DFT results

formula & symmetry & method & result \\
\hline
Tl3Bi2O4I3 & P4/mmm, tetragonal & HSE & theoretical band gap 2.10 eV \\
NaAg2F3 & R-3m, rhombohedral & HSE & theoretical least direct gap 2.42 eV \\
CuMn5O8 & I-4m2, tetragonal & r²SCAN & largest atomic moment 3.88 μB; magnetisation 0.78 T; size of the spin polarisation at Fermi level 100 %; lead of parallel spins over the best other order -29 meV per magnetic atom \\
CaCoMnO5 & P-1, triclinic & r2SCAN+U & magnetic moment 0.00 μB/atom \\
BaIrZn4 & Cmcm & r²SCAN & formation energy -0.27 eV/atom \\
GdMg4CuAg4 & P4/m, tetragonal & r²SCAN & magnetic moment 0.79 μB/atom \\
Mn3Al8O18 & R-3, rhombohedral & r2SCAN+U & density 4.41 g/cm³; energy above competing phases 42 meV/atom \\
Eu2BS3Br & Cc, monoclinic & r2SCAN+rVV10 & magnetic moment 2.00 μB/atom \\
Cs2CoO2 & C2/m, monoclinic & r2SCAN+rVV10 & magnetic moment 0.00 μB/atom \\
RbPF6 & P6_3mc, hexagonal & r²SCAN & formation energy -3.00 eV/atom \\
V(OH)2 & P-3m1, trigonal & r²SCAN & magnetic moment 0.00 μB/atom \\
K6Mn7Sb3O18 & P-1, triclinic & r2SCAN+U & formation energy -1.88 eV/atom \\
Ni3Fe3Se8 & R-3m, rhombohedral & r²SCAN & largest atomic moment 3.53 μB; magnetisation 0.01 T; size of the spin polarisation at Fermi level 60 %; lead of parallel spins over the best other order -58 meV per magnetic atom \\
KIF4 & I4/mcm & r²SCAN & density 3.52 g/cm³; energy above competing phases -2 meV/atom; cohesive energy 2.98 eV/atom \\
Hf2NbN2 & I4/mmm, tetragonal & r²SCAN & shear modulus 123.4 GPa; Young's modulus 316 GPa \\
Au2In & Pnma, orthorhombic & r²SCAN & density 14.43 g/cm³; energy above competing phases 5 meV/atom; cohesive energy 3.26 eV/atom; states at Fermi level 0.28 per eV per atom \\